Simulation summary

compound  case  functional  remark  overall reaction energy, from separated reactants to separated products [eV]  reaction energy for the lowest-energy site found, between separated reactants and separated products [eV]  reaction energy from separated reactants to adsorbed products, before desorption [eV]  energy cost of desorbing the gaseous product from the surface [eV]
amorphous InGaZnO4 with 6.9 OH per nm²  reaction O-H* + Si(OEt)4 → O-Si(OEt)3* + EtOH (first ligand exchange), 1.16 nm² cell  rev-vdW-DF2//r2SCAN+rVV10  not checked against measurements; one patch of a glass that a learned potential made  -0.98  -1.03  -1.62  0.64